* RbPuGe2Cl8 (P-1): r2SCAN+U size of the Ge NMR quadrupolar coupling C_Q 61.1 MHz, highest nuclear quadrupole resonance frequency of germanium 9.96 MHz
* Mo3Al2GeSi3 (C2): r2SCAN size of the Ge NMR quadrupolar coupling C_Q 39.4 MHz, highest nuclear quadrupole resonance frequency of germanium 6.45 MHz